compound & symmetry & system & theory & remark & result \\
\hline
tungsten digermanide (WGe$_2$) & Pnma & holes & HSE06+SOC & - & Seebeck coefficient (1e+20 cm⁻³ doping, 300 K) 7 μV K⁻¹ \\
Pb$_5$I$_2$F$_8$ & R3m & holes & r²SCAN+SOC & - & Seebeck coefficient (1e+18 cm⁻³ doping, 300 K) 487 μV K⁻¹; Seebeck coefficient (1e+19 cm⁻³ doping, 300 K) 289 μV K⁻¹; Seebeck coefficient (1e+20 cm⁻³ doping, 300 K) 99 μV K⁻¹; Seebeck coefficient (1e+21 cm⁻³ doping, 300 K) 50 μV K⁻¹ \\
Ba$_3$Bi$_2$O$_6$ & P-1 & holes & HSE06+SOC & The holes are so heavy that they may hop rather than move in bands, which the calculation assumes & Seebeck coefficient (1e+21 cm⁻³ doping, 300 K) 63 μV K⁻¹ \\
HfGa2 & I41/amd & holes & r²SCAN+SOC & The undoped crystal's own electrons and holes change the coefficient by 10 μV/K or more up to 10²¹ per cm³ at 300 K, up to 10²¹ at 600 K and up to 10²¹ at 900 K, and the second set's often at heavier doping and lower temperature too. Those values hang on the overlap, and on giving electrons and holes the same relaxation time. HSE06 gives these bands no gap & Seebeck coefficient (1e+18 cm⁻³ doping, 300 K) 4 μV K⁻¹; Seebeck coefficient (1e+19 cm⁻³ doping, 300 K) 4 μV K⁻¹; Seebeck coefficient (1e+20 cm⁻³ doping, 300 K) 4 μV K⁻¹; Seebeck coefficient (1e+21 cm⁻³ doping, 300 K) 6 μV K⁻¹ \\